ordered BiOCl0.5Br0.5, neutral Br vacancy (V_Br) in a sheet, -2% in-plane biaxial strain, 24-atom supercell, referenced to the pure elements
functional: MS2
remark: doubtful: it includes the strain energy of another functional's geometry
energy of formation: 3.0 eV

monoclinic Ga2S3 in Cc, Te substituting for S (site 2 of 3), 1 in 18
functional: LDA
remark: doubtful: it includes the strain energy of another functional's geometry
substitution energy E_sub: 1.2 eV

SnGe11 in Pmm2
functional: MS0
DOS within ~0.4 eV of EF: 0.029 states/eV per atom

HfTi2C in Cmmm, (100) surface, 11.4 Å film
functional: PBEsol
DOS within ~0.2 eV of EF: 1.049 states/eV per atom

Au5In in P4/mmm, Hg replacing In (Hg_In), substituted fraction x = 1/4
functional: HSE06
DOS within ~0.4 eV of EF: 0.268 states/eV per atom

hexagonal tungsten monocarbide in P-6m2
functional: AM05
DOS within ~0.4 eV of EF: 0.169 states/eV per atom

CdHg4S6Zn in Cm
functional: r²SCAN
conduction-band effective mass: 0.06 m0

Hf2AlB6, (10-10) film, about 9 Å thick ({11-20} on the underlying hexagonal axes), with Zr for the outermost Hf
functional: PBEsol
calculated bandgap energy: 0.0 eV

Al3Nb2Pd in P63/mmc
functional: r²SCAN
heat of formation: -0.6 eV per atom

Hf4BiAsP2 in P-6m2, (11-20) surface, 3.7 Å film
functional: PBEsol
work function Φ: 4.6 eV

Cl6HgMnRb2 in R-3
functional: r2SCAN+rVV10
remark: not the ground state
magnetic moment per atom: 0.5 Bohr magnetons per atom

ordered PbS0.8Se0.2 in I4/m
functional: HSE12
calculated bandgap energy: 1.0 eV